DFT results

According to r2SCAN, Ga$_4$BSb$_5$ (R3m, rhombohedral) has a density of 5.594 g/cc, a mean NN distance of 2.538 Å, a unit-cell edge length a of 4.219 Å, a cell length c of 51.91 Å and a Ga-site bond length averaged over the 4 nearest neighbours of 2.619 Å.
At the SevenNet-l3i5 (machine-learned potential) level, MoVTi$_2$C$_4$ (R3m, rhombohedral) shows a wavenumber of the lowest-lying optical phonon at the Brillouin zone centre (negative if imaginary) of 49.82 1/cm.
At the r2SCAN level, TaHfSi$_2$C$_4$ (P3m1, trigonal) shows a DOS within ~0.2 eV of E$_F$ of 0.253 states/eV per atom.
According to r2SCAN, HfSiC2 (Pmc21) (-3.6% biaxial strain in the (001) plane) has a volume of 12.4 Å^3/atom.
According to r2SCAN, W2Al2S5O3 (Imm2) has an average distance from S to its 3 nearest neighbors of 2.393 Å.
According to r²SCAN+D3(BJ)-ATM, WSc$_6$O$_{12}$ (R$\bar{3}$, rhombohedral) has a theoretical bandgap of 3.65 eV.
At the PET-OMat-S (machine-learned potential) level, Na$_2$SiSeO$_6$ (R3, rhombohedral) (+2.25% biaxial strain in the (11-20) plane) shows a volume of 11.4 Å^3/atom.
At the r2SCAN level, Lu$_2$MgN (P6$_3$/mmc, hexagonal) shows a density of 8.022 g/cc, a mean NN distance of 2.604 Å, a unit-cell edge length a of 3.379 Å, a cell length c of 16.25 Å and a Lu-site bond length averaged over the 3 nearest neighbours of 2.346 Å.
At the r2SCAN level, ZnCdMg$_2$O$_4$ (P$\bar{4}$m2, tetragonal) (+1% uniaxial strain along [001], other dimensions held) shows a wavenumber of the lowest-lying optical phonon at the Brillouin zone centre (negative if imaginary) of 79.10 1/cm, a mean clamped-ion dielectric constant of 3.705 and a long-wavelength index of refraction (isotropic average) of 1.925.
According to PBEsol, Ti4CuGaN2 (P-6m2) has a wavenumber of the lowest-lying optical phonon at the Brillouin zone centre (negative if imaginary) of 76.27 1/cm, a basal-plane ρ$_e$-ph at 300 K of 43.50 μΩ-cm, a ρ$_c$ (phonon-limited, 300 K) of 72.17 μΩ-cm, an electron-phonon coupling parameter of 0.549 and an electron MFP at 300 K of 3.674 nm.
At the HISS level, Si$_5$C$_3$Ge$_2$ (I$\bar{4}$m2, tetragonal) (+0.8% biaxial strain in the (001) plane) shows a theoretical bandgap of 0.00 eV.
At the r2SCAN level, PbTe$_2$ (I4/mcm, tetragonal) (+2.25% shear strain between [110] and [001]) (remark: without LO-TO splitting) shows a highest optical phonon frequency at Γ of 180 1/cm.
At the LDA+SOC level, Ag$_4$Rh (I4/m, tetragonal) (+2.4% uniaxial strain along [001]) shows a DOS within ~0.2 eV of E$_F$ of 0.515 states/eV per atom.
According to PBEsol, LiSrSF (P4/nmm, tetragonal) has a Voigt–Reuss–Hill shear modulus of 34.26 GPa, an E$_{Hill}$ of 84.95 GPa, a c$_{11}$ of 116.8 GPa, a c$_{12}$ of 19.57 GPa and a c$_{13}$ of 35.89 GPa.
According to PBEsol, Cu$_2$NiMo (P4mm, tetragonal) has a DOS within ~0.2 eV of E$_F$ of 0.685 states/eV per atom, a Fermi-surface average of v$_F$ of 3.625 10⁵ m/s, a Voigt–Reuss–Hill shear modulus of 86.84 GPa, an E$_{Hill}$ of 228.7 GPa, a c$_{11}$ of 352.3 GPa and a c$_{12}$ of 120.6 GPa.
At the r²SCAN+D3(BJ) level, Li₄TeSeS₄ (C2/m, monoclinic) shows a directionally averaged hole effective mass (harmonic mean) of 0.944 m_0.
According to AM05, TiHf$_3$N$_4$ (Pmmm, orthorhombic) has a volume of 11.0 Å^3/atom.
According to r2SCAN, MgB2GeN4 (I-42m) has a density of 4.281 g/cc, a mean NN distance of 1.713 Å, a unit-cell edge length a of 4.014 Å, a cell length c of 8.406 Å and a B-site bond length averaged over the 4 nearest neighbours of 1.651 Å.
At the PBEsol level, W$_2$HfSi$_6$ (C222, orthorhombic) shows a ρ(300 K) of 62.9 μΩ-cm.
According to LDA, Hf$_2$CN$_4$ (P$\bar{3}$m1, trigonal) has a c$_{13}$ of 128.5 GPa, a c$_{33}$ of 361.4 GPa, a c$_{44}$ of 11.24 GPa, an isotropic Poisson ratio (VRH) of 0.425, a polycrystalline longitudinal sound velocity of 5.223 km s⁻¹ and a transverse sound velocity v$_t$ of the polycrystalline aggregate of 1.881 km s⁻¹.
According to HSE06, Ni$_2$MoHfGe$_4$ (P4mm, tetragonal) has a theoretical bandgap of 0.00 eV.
At the r2SCAN level, Cu$_3$TlO$_2$ (P2, monoclinic) (remark: without LO-TO splitting) shows a highest optical phonon frequency at Γ of 732 1/cm.
According to RPA@r²SCAN, InBNP (Pmc2$_1$, orthorhombic) has a ΔH$_f$ of -0.12 eV per atom.
According to PET-OMat-S (machine-learned potential), Al$_2$Ga$_2$BAs$_5$ (R3m, rhombohedral) has a volume of 21.7 Å^3/atom.